## Ga3PAs2 (Cc), (010) surface, 11.8 Å film
HSE results
mean nearest-neighbour (NN) spacing: 2.383 Å
film thickness t from the outermost nuclear positions: 10.41 Å
closest atom–atom distance: 2.329 Å

## CaCuSb(11-20) (P6$_{3}$/mmc), 8.8 Å film
r²SCAN results
mean nearest-neighbour (NN) spacing: 2.693 Å
film thickness t from the outermost nuclear positions: 6.915 Å
closest atom–atom distance: 2.483 Å

## Zr$_{4}$VCN$_{4}$(110) (I4mm), 6.8 Å film
r²SCAN results
mean nearest-neighbour (NN) spacing: 2.167 Å
film thickness t from the outermost nuclear positions: 4.683 Å
closest atom–atom distance: 1.924 Å

## Ni$_{4}$S, (001) slab, about 10 Å thick, with Cu for the outermost Ni
GGA-PBEsol results
mean nearest-neighbour (NN) spacing: 2.176 Å
thickness excluding van der Waals radii: 8.823 Å
nearest-neighbour distance from a substitution site to the rest of the slab: 2.202 Å